According to PBEsol+DMFT, Mg2Rh5NiB2 (P4/mbm) has a largest persistent d-electron local moment in the paramagnet of 0.737 μB and a max. instantaneous d moment of 1.172 μB.
At the MVS level, the (100) surface of LiInS2 (Pna21) (6.9 Å film) shows an ionization energy of 6.39 eV.
According to PET-MAD-S 1.6 (machine-learned potential), the C(P) defect in black phosphorus (#64) (on 1 of 24 sublattice sites) (remark: doubtful: it includes the strain energy of another functional's geometry) has a substitution energy E_sub of 1.65 eV.
At the HSE06+D3(BJ) level, antimony pentaselenide (#12) shows a formation energy from the elements of -0.06 eV/atom.
At the r²SCAN+rVV10 level, CoNiCu3(110) surface (#107) (d_slab = 7.0 Å) (remark: doubtful: it includes the strain energy of another functional's geometry) shows a specific surface energy of 2.34 J/m^2.
According to r2SCAN, YRh2Ga2(100) surface (#129) (d_slab = 8.4 Å) has a computed band gap of 0.00 eV.
According to r2SCAN, La3RhPt2In3 (#157) has an a of 7.771 Å and a c of 4.099 Å.
At the PBEsol level, ordered Ta1.5Nb0.5Mo (#123) shows a second-order elastic constant C33 of 331.4 GPa, a second-order elastic constant C44 of 56.35 GPa, a Poisson's ratio (Voigt–Reuss–Hill average) of 0.363, a longitudinal acoustic velocity (polycrystalline average) of 4.806 km s⁻¹, a speed of sound (shear waves, polycrystal) of 2.227 km s⁻¹ and a Debye temperature from elastic wave velocities of 292.0 K.
According to HSE12s, the W(Nb) defect (site 1 of 2) in ZrNb2VN4 (#25) (on 1 of 8 sublattice sites) has a density of states N(E) averaged over approximately E_F ± 0.4 eV of 0.263 states/eV per atom.
According to PET-MAD-S 1.6 (machine-learned potential), In2Ga2BAs5(11-20) surface (#160) (d_slab = 6.0 Å) has a specific surface energy of 0.44 J/m^2.
At the SevenNet-0 (machine-learned potential) level, ordered AgTe0.5S1.5(010) surface (#9) (d_slab = 11.4 Å) shows a specific surface energy of 0.13 J/m^2.
According to TM, a neutral Mo-on-Se antisite (site 7 of 8) in Ta2WMoSe8 (P1) (24-atom cell) has a density of states N(E) averaged over approximately E_F ± 0.4 eV of 0.353 states/eV per atom.
At the r²SCAN+SOC level, the B(C) defect in LaCo3CuC (#191) (on 1 of 6 sublattice sites) shows a substitution energy E_sub of -0.34 eV.
According to MACE-MPA-0 (machine-learned potential), NbTa5W3 (Imm2) has a volume of 17.5 A^3/atom.
At the HSE06 level, the Al(In) (q = 0) defect (site 3 of 3) in In5AlP6 (#25) (24 atoms/cell) shows a computed largest E_g near the Fermi energy of 1.768 eV and a computed ε(lowest unoccupied) − ε(highest occupied) of 1.768 eV.
At the r2SCAN level, the Nb(Sc) defect in Sc4C3 (#220) (on 1 of 16 sublattice sites) (remark: doubtful) shows a substitution energy E_sub of 1.23 eV.